First-principles data

formula	symmetry	method	volume [Å³/atom]
Sr3S2Se	P-3m1	DFT (PBEsol)	27.7